Fr2NiHF3 (Fmm2) was studied in DFT-r2SCAN, where its ΔE_mix vs. I4/mmm Fr2NiH4 and I4/mmm Fr2NiF4 equals -25.16 meV/atom.
A Fe substitutional on Mo in VMoO5 (P4/n) (1-in-4 replacement) was studied in DFT-PBEsol, where its length of lattice vector a equals 6.592 Å, its c-axis lattice parameter equals 4.378 Å, its average nearest-neighbor distance at the 4-coordinate dopant site equals 1.837 Å and its atomic volume change ΔΩ/Ω_0 equals -0.804 %.
Neutral Pt on the Cu site (site 1 of 3) in Pt5Cu3 (P1) (simulation box of 24 atoms) was studied in r2SCAN+rVV10, where its DOS within ~0.4 eV of E_F equals 0.879 states/eV per atom.
Within vdW-DF2, PdPtNi3GeSi3 (Pm) is found to have a calculated energy gap of 0.00 eV.